Simulation summary

formula & symmetry & method & lattice constant a [Å] & experimental value \\
\hline
B20 manganese monosilicide & P2$_1$3 & revPBE & 4.538 & a = 4.557 Å (cubic) \\